Simulation summary

K3SO2 (P3); SevenNet-l3i5 (machine-learned potential); formation energy: -1.1 eV per atom